HISS predicts that regular Si–Si pair bond in the near-interface region of SiO₂ on Si(001) (0.2 Å into the amorphous SiO2 from interface 2, total charge 0, reaction: Si-Si + H2 → Si-H + H-Si) (remark: one path at one site in one model; not checked against measurements) has a reaction energy (final less initial state) of 0.29 eV.
DFT-r2SCAN gives a near-interface N dangling bond back-bonded to three Ga atoms in Al₂O₃/GaN(0001) (1.1 Å into the GaN from interface 2, the N face, (000-1), of GaN against Al2O3, total charge 0, reaction: among the atoms of N• + H2, a step that breaks N-H and forms N-H) (remark: one path at one site in one model; not checked against measurements) a reaction energy (final less initial state) of 0.00 eV.
DFT-r2SCAN predicts that a regular Hf-O bond near the interface of amorphous HfO2 on amorphous InGaZn4O7 (1.7 Å into the amorphous HfO2 from interface 2, total charge 0, reaction: among the atoms of Hf-O + HF, a step that breaks In-F, Zn-F, Hf-O, Hf-O and O-H and forms Zn-O, O-H, Hf-F and Hf-F) (remark: one path at one site in one model; may include a change elsewhere in the stack; not checked against measurements) has a reaction energy (final less initial state) of 0.96 eV.
HISS predicts that an O vacancy near the interface of amorphous SiO2 on amorphous InGaZnO4 (model 2) (2.3 Å into the amorphous InGaZnO4 from interface 1, total charge +2, reaction: H in the O vacancy + H on a nearby anion → the vacancy + H2) (remark: one path at one site in one model; an end point may not be fully relaxed; may include a change elsewhere in the stack; the path dips below its start; the reactants have a lower arrangement; not checked against measurements) has a reaction energy (final less initial state) of 1.40 eV.
LC-ωPBE gives an As dangling bond with mixed Al/Ga/In back bonds (one of each) near the As-terminated In₀.₅Ga₀.₅As(001)/Al₂O₃ interface (1.1 Å into the In0.5Ga0.5As from interface 1, the upper As-terminated (001) face of In0.5Ga0.5As against Al2O3, total charge 0, reaction: As• + H2 → As-H + H) (remark: one path at one site in one model; the released atom ends up bonded, not free; not checked against measurements) a reaction energy (final less initial state) of -0.59 eV.
RPBE predicts that regular Ge–Ge pair bond in the near-interface region of GeO₂ on Ge(001) (1.1 Å into the Ge from interface 1, total charge 0, reaction: Ge-Ge + HF → Ge-F + H-Ge) (remark: one path at one site in one model; not checked against measurements) has a reaction energy (final less initial state) of 1.45 eV.
DFT-r2SCAN predicts that a silicon dangling bond back-bonded to three carbon atoms near the interface of Al₂O₃ with the (0001) face of 4H-SiC (0.8 Å into the 4H-SiC from interface 1, the Si face, (0001), of 4H-SiC against Al2O3, total charge +1, reaction: Si-H + H in a bond of the channel → bare Si + H2) (remark: one path at one site in one model; an end point may not be fully relaxed; the path dips below its end; the same calculation in HSE06 missed its lab check) has a reaction energy (final less initial state) of -0.43 eV.
DFT-r2SCAN gives a germanium dangling bond back-bonded to three germanium atoms near the interface of Al₂O₃ with Ge(001) (0.7 Å into the Ge from interface 1, the upper (001) face of Ge against Al2O3, total charge +1, reaction: among the atoms of Ge-H + H in a bond of the channel, a step that breaks Ge-Ge, Ge-H, Ge-O and Ge-H and forms Ge-Ge, Ge-O and O-H) (remark: one path at one site in one model; the start is hardly a minimum; not checked against measurements) a reaction energy (final less initial state) of -1.71 eV.
DFT-HSE06 gives a regular Hf-O bond near the interface of HfO2 on Si(001) (1.7 Å into the amorphous HfO2 from interface 1, the upper (001) face of Si against HfO2, total charge 0, reaction: among the atoms of Hf-O + H2, a step that breaks Si-O and H-H and forms Si-H, O-Hf and O-H) (remark: one path at one site in one model; an end point may not be fully relaxed; the path dips below its start; not checked against measurements) a reaction energy (final less initial state) of 1.24 eV.
r²SCAN+rVV10 predicts that the •Ga≡N3 defect near the interface of Si₃N₄ on polar-face GaN (0.6 Å into the GaN from interface 1, the Ga face, (0001), of GaN against Si3N4, total charge 0, reaction: Ga-H + HF → Ga-F + H2) (remark: one path at one site in one model; not checked against measurements) has a reaction energy (final less initial state) of -0.88 eV.
DFT-HSE06 gives a Si dangling bond with three C back bonds near the interface of SiO₂ on 4H-SiC{0001} polar faces (0.8 Å into the 4H-SiC from interface 1, the Si face, (0001), of 4H-SiC against SiO2, total charge 0, reaction: Si-H + NH3 → Si-NH2 + H2) (remark: one path at one site in one model; the bonds that change differ from those named; not checked against measurements) a reaction energy (final less initial state) of 0.18 eV.
LC-ωPBE gives a •N≡Ga3 center near the SiO₂ interface with polar GaN surfaces (1.0 Å into the GaN from interface 2, the N face, (000-1), of GaN against SiO2, total charge 0, reaction: N• + H2 → N-H + H) (remark: one path at one site in one model; the reactants have a lower arrangement; the products have a lower arrangement; not checked against measurements) a reaction energy (final less initial state) of -0.72 eV.
RPBE predicts that a Si dangling bond (backed by two Si and one Ge, a centre of the Pb family) near the interface of SiO₂/Si₀.₇₅Ge₀.₂₅(001) interface with the Si₀.₇₅Ge₀.₂₅ strained to Si (0.9 Å into the Si0.75Ge0.25 from interface 1, total charge 0, reaction: Si-H → bare Si + H in a nearby bond) (remark: one path at one site in one model; the products have a lower arrangement; the same calculation in HSE06 missed its lab check) has a reaction energy (final less initial state) of 1.84 eV.
HISS gives a regular O atom near the interface of amorphous SiO2 on β-Ga2O3(-201) (1.3 Å into the amorphous SiO2 from interface 2, total charge +1, reaction: among the atoms of O-H, a step that breaks Ga-O, Ga-O and O-H and forms O-H) (remark: one path at one site in one model; the products have a lower arrangement; not checked against measurements) a reaction energy (final less initial state) of 0.59 eV.
HISS gives near-interface regular In–O bond, a-Al₂O₃ on a-InGaZn₄O₇ (2.0 Å into the amorphous InGaZn4O7 from interface 2, total charge 0, reaction: among the atoms of In-O + HF, a step that breaks In-O, Zn-F, Zn-O, Zn-O, O-H and Al-O and forms In-F, Zn-O, Zn-O, Zn-F, O-Al, Al-O and O-H) (remark: one path at one site in one model; not checked against measurements) a reaction energy (final less initial state) of -0.80 eV.
RPBE gives near-interfacial V_O in an amorphous ZrO₂/Al₂O₃ bilayer, both layers amorphous (0.1 Å into the amorphous Al2O3 from interface 1, total charge 0, reaction: the O vacancy + H2 → 2 H on its cations) (remark: one path at one site in one model; the start was held apart, and is no minimum; the H2 is bound to the site; not checked against measurements) a reaction energy (final less initial state) of -1.09 eV.
DFT-HSE06 predicts that a Si dangling bond (backed by three Si, a centre of the Pb family) near the interface of Si₄O₅N₂ on Si(001) (0.9 Å into the Si from interface 1, total charge +1, reaction: among the atoms of Si-H + H in a bond of the channel, a step that breaks Si-H and Si-H and forms Si-Si and H-H) (remark: one path at one site in one model; the H2 is bound to the site; the end differs between HSE06 and r2SCAN; this method missed its lab check) has a reaction energy (final less initial state) of 0.84 eV.
RPBE gives an N dangling bond (backed by three Ga) near the interface of HfO2 on GaN(0001) (1.1 Å into the GaN from interface 2, the N face, (000-1), of GaN against HfO2, total charge 0, reaction: N• + H2 → N-H + H) (remark: one path at one site in one model; the start is hardly a minimum; the released atom ends up bonded, not free; not checked against measurements) a reaction energy (final less initial state) of -0.90 eV.
RPBE predicts that near-interface regular Ga–O bond, a-Al₂O₃ on a-In₃GaZn₂O₈ (0.4 Å into the amorphous Al2O3 from interface 1, total charge 0, reaction: Ga-O + HF → Ga-F + H-O) (remark: one path at one site in one model; the end is hardly a minimum; not checked against measurements) has a reaction energy (final less initial state) of 0.37 eV.
RPBE gives near-interface regular Al–O bond, a-Al₂O₃ on a-InGaZnO₄ (0.8 Å into the amorphous Al2O3 from interface 2, total charge 0, reaction: Al-O + H2 → Al-H + H-O) (remark: one path at one site in one model; not checked against measurements) a reaction energy (final less initial state) of 0.48 eV.
r²SCAN+rVV10 predicts that a near-interface N dangling bond back-bonded to two Si for Si₂N₂O on Si(001) (4.6 Å into the amorphous Si2N2O from interface 1, total charge 0, reaction: N-H + H′2 → N-H′ + HH′) (remark: one path at one site in one model; not checked against measurements) has a reaction energy (final less initial state) of 0.00 eV.
DFT-HSE06 predicts that an As dangling-bond defect (two As–Ga back bonds, one As–Al) in the interfacial region of Al₂O₃ on As-terminated GaAs(001) (1.0 Å into the GaAs from interface 2, the lower As-terminated (001) face of GaAs against Al2O3, total charge 0, reaction: among the atoms of As• + HF, a step that breaks As-H and Al-F and forms As-H and Al-F) (remark: one path at one site in one model; the dangling bond's spin starts on another atom; an end point may not be fully relaxed; not checked against measurements) has a reaction energy (final less initial state) of 1.10 eV.
DFT-HSE06 predicts that near-interfacial V_O in an amorphous HfO₂/In₂O₃ bilayer, both layers amorphous (6.5 Å into the amorphous In2O3 from interface 1, total charge +2, reaction: H in the O vacancy + H on a nearby anion → the vacancy + H2) (remark: one path at one site in one model; may include a change elsewhere in the stack; the reactants have a lower arrangement; the products have a lower arrangement; not checked against measurements) has a reaction energy (final less initial state) of 0.40 eV.
HISS gives an O vacancy near the interface of amorphous HfO2 on amorphous InGa3Zn2O8 (0.1 Å into the amorphous HfO2 from interface 2, total charge +2, reaction: H in the O vacancy + H on a nearby anion → the vacancy + H2) (remark: one path at one site in one model; an end point may not be fully relaxed; the end is hardly a minimum; the reactants have a lower arrangement; not checked against measurements) a reaction energy (final less initial state) of 0.47 eV.
DFT-r2SCAN gives a Si dangling bond (backed by two Si and one O) near the interface of Al2O3 on Si(001) (0.6 Å into the Si from interface 1, the upper (001) face of Si against Al2O3, total charge 0, reaction: Si• + HCl → Si-Cl + H) (remark: one path at one site in one model; the released atom ends up bonded, not free; the products have a lower arrangement; not checked against measurements) a reaction energy (final less initial state) of -0.85 eV.
LC-ωPBE predicts that a 2Ga+1Al-backed N dangling-bond trap near Si₃N₄ on polar-face Al₀.₂₅Ga₀.₇₅N (1.0 Å into the Al0.25Ga0.75N from interface 2, the N face, (000-1), of Al0.25Ga0.75N against Si3N4, total charge 0, reaction: N• + H2 → N-H + H) (remark: one path at one site in one model; the dangling bond's spin starts on another atom; the bonds that change differ from those named; the released atom ends up bonded, not free; an end point may not be fully relaxed; the path dips below its start; the path dips below its end; not checked against measurements) has a reaction energy (final less initial state) of -0.49 eV.
r²SCAN+rVV10 gives an O vacancy near the interface of orthorhombic Hf0.5Zr0.5O2(100) on amorphous SiO2 (0.7 Å into the orthorhombic Hf0.5Zr0.5O2 from interface 1, total charge 0, reaction: the O vacancy + H2 → 2 H on its cations) (remark: one path at one site in one model; the start was held apart, and is no minimum; the H2 is bound to the site; not checked against measurements) a reaction energy (final less initial state) of -1.99 eV.
LC-ωPBE predicts that an N dangling bond (backed by two Ga and one Al) near the interface of Al2O3 on Al0.25Ga0.75N(0001) (1.1 Å into the Al0.25Ga0.75N from interface 2, the N face, (000-1), of Al0.25Ga0.75N against Al2O3, total charge 0, reaction: N• + H2 → N-H + H) (remark: one path at one site in one model; the start was held apart, and is no minimum; not checked against measurements) has a reaction energy (final less initial state) of -0.66 eV.
HISS gives a regular Si-O bond near the interface of monoclinic HfO2(001) on amorphous SiO2 (0.6 Å into the amorphous SiO2 from interface 1, total charge 0, reaction: Si-O + H2 → Si-H + H-O) (remark: one path at one site in one model; the bonds that change differ from those named; may include a change elsewhere in the stack; not checked against measurements) a reaction energy (final less initial state) of 1.04 eV.
DFT-HSE06 predicts that a near-interface N dangling bond back-bonded to two Si for Si₃N₄ on Si(001) (1.6 Å into the amorphous Si3N4 from interface 1, total charge 0, reaction: N-H + H′2 → N-H′ + HH′) (remark: one path at one site in one model; an end point may not be fully relaxed; not checked against measurements) has a reaction energy (final less initial state) of 0.00 eV.
HISS predicts that near-interfacial V_O in an amorphous HfO₂/InGaZnO₄ bilayer, both layers amorphous (5.7 Å into the amorphous HfO2 from interface 1, total charge +2, reaction: H in the O vacancy + H on a nearby anion → the vacancy + H2) (remark: one path at one site in one model; the reactants have a lower arrangement; the products have a lower arrangement; not checked against measurements) has a reaction energy (final less initial state) of 0.32 eV.
RPBE gives an O vacancy near the interface of HfO₂/SiO₂ on the Si(001) substrate (0.3 Å into the Si from interface 1, the upper (001) face of Si against SiO2, total charge 0, reaction: among the atoms of Si-Si + HCl, a step that breaks Si-Si, Hf-Cl and O-H and forms Si-H, Si-Cl and Si-H) (remark: one path at one site in one model; an end point may not be fully relaxed; the path dips below its end; not checked against measurements) a reaction energy (final less initial state) of 1.09 eV.